According to PBEsol ΔSCF on r²SCAN+rVV10 geometries, a surface O atom (bonded to H and Si, and to Hf of the adsorbate; 3.3 Å below the adsorbate-free surface's top heavy atom) beside intact adsorbed HfBr4 on α-cristobalite SiO2(101) with 2.4 OSiMe3 and 2.4 OH per nm² (coverage 0.61 per nm²) (remark: its lab check passed, but had no case like this; one of several forms of this termination) has a core-level O 1s binding energy (from the vacuum level of the adsorbate-free surface, calibrated to one measured line) of 538.64 eV and a core-level O 1s binding-energy shift (relative to the substrate's own line) of 1.41 eV.

At the r²SCAN ΔSCF on r²SCAN+rVV10 geometries level, an O atom (bonded to C, and to 2 Mo of the surface) of intact adsorbed hexafluoroacetylacetone (enol) on clean Mo(110) (coverage 0.89 per nm²) (remark: its lab check passed, but had no case like this) shows a core-level O 1s binding energy (from the Fermi level, calibrated to one measured line) of 531.39 eV.

At the r²SCAN ΔSCF on r²SCAN+rVV10 geometries level, an O atom (in CHO; bonded to C, and to Ir of the surface) of reacted HCHO (split into CHO (on Ir and O) and H (on Ir)) on (2×2) phase of fcc-site O on Ir(111) at 1/4 ML coverage (coverage 0.98 per nm²) (remark: other products may be lower) shows a core-level O 1s binding energy (from the Fermi level, calibrated to one measured line) of 531.44 eV.

At the PBEsol ΔSCF on r²SCAN+rVV10 geometries level, an O atom (in Cl3HOTa; bonded to H and Ta) of the adsorbed product of the step O-TaCl4* + H2O → O-TaCl3(OH)* + HCl (earlier: TaCl5 binds at O-H and loses Cl as HCl) on amorphous InGaZnO4 with 6.9 OH per nm² (coverage 0.86 per nm²) (remark: its lab check passed, but had no case like this; one small patch, and a learned potential made the glass; the surface is metastable, as it has a lower form; the product may have lower forms) shows a core-level O 1s binding energy (from the vacuum level of the adsorbate-free surface, calibrated to one measured line) of 536.92 eV and a core-level O 1s binding-energy shift (relative to the substrate's own line) of 2.28 eV.

At the HSE06 ΔSCF on r²SCAN+rVV10 geometries level, an O atom (bonded to H and C; donating an H bond to O) of intact adsorbed acetic acid on hydroxylated monoclinic HfO2(-111), with 2.3 terminal OH and 2.3 bridging OH per nm² (coverage 0.76 per nm²) (remark: its lab check passed, but had no case like this; at best metastable, as a reacted form is lower) shows a core-level O 1s binding energy (from the vacuum level of the adsorbate-free surface, calibrated to one measured line) of 538.26 eV and a core-level O 1s binding-energy shift (relative to the substrate's own line) of 3.06 eV.

According to PBEsol ΔSCF on r²SCAN+rVV10 geometries, an O atom (in C4H10AlO; bonded to C and Al; accepting 2 H bonds from N) of the adsorbed product of the step N-H* + AlMe2(OiPr) → N-AlMe(OiPr)* + CH4 on AlN(10-10) with one NH2 adsorbed at each top-layer Al site and one H at each top-layer N site (coverage 1.08 per nm²) (remark: its lab check passed, but had no case like this; the product may have lower forms) has a core-level O 1s binding energy (from the vacuum level of the adsorbate-free surface, calibrated to one measured line) of 535.38 eV.

According to r²SCAN ΔSCF on r²SCAN+rVV10 geometries, an O atom (in C5O5W; bonded to C; one of 5 alike) of reacted W(CO)6 (split into C5O5W (on Cu) and CO (on Cu)) on bare Cu(111) (coverage 1.14 per nm²) (remark: its lab check passed, but had no case like this; other products may be lower; a charge-transfer final state, so the main line may lie higher) has a core-level O 1s binding energy (from the Fermi level, calibrated to one measured line) of 532.43 eV.

According to r²SCAN ΔSCF on r²SCAN+rVV10 geometries, a surface O atom (bonded to H and Al, and to Si of the adsorbate; 0.1 Å below the adsorbate-free surface's top heavy atom) beside intact adsorbed SiH2I2 on amorphous Al2O3 bearing 7.2 OH groups per square nanometer (coverage 0.90 per nm²) (remark: its lab check passed, but had no case like this; one small patch, and a learned potential made the glass; the surface is metastable, as it has a lower form; partly dissociated, with a bond stretched by over 18%; a bond of the surface opens) has a core-level O 1s binding energy (from the vacuum level of the adsorbate-free surface, calibrated to one measured line) of 538.84 eV, a core-level O 1s binding-energy shift (relative to the substrate's own line) of 2.80 eV, an initial-state part of the O 1s shift (relative to the substrate's own line) of 2.15 eV and a final-state (screening) part of the O 1s shift (relative to the substrate's own line) of 0.65 eV.

At the HSE06 ΔSCF on r²SCAN+rVV10 geometries level, an O atom (in CO2; bonded to C, and to Si of the surface) of reacted CO2 (turned into CH2NO2 (with NH2 from the slab, on Si)) on Si3N4 (amorphous, 4.3 NH2 + 4.3 NH per nm²) (coverage 0.86 per nm²) (remark: its lab check passed, but had no case like this; one small patch, and a learned potential made the glass; the surface is metastable, as it has a lower form; other products may be lower) shows a core-level O 1s binding energy (from the vacuum level of the adsorbate-free surface, calibrated to one measured line) of 537.05 eV.

According to PBEsol ΔSCF on r²SCAN+rVV10 geometries, an O atom (bonded to 3 Ru of the surface; one of 2 alike) of reacted RuO4 (split into O2Ru (on Ru) and 2 × O (on Ru)) on 0.25 ML O(hcp)/Ru(0001)-(2×2) (coverage 0.99 per nm²) (remark: its lab check passed, but had no case like this; other products may be lower) has a core-level O 1s binding energy (from the Fermi level, calibrated to one measured line) of 530.33 eV.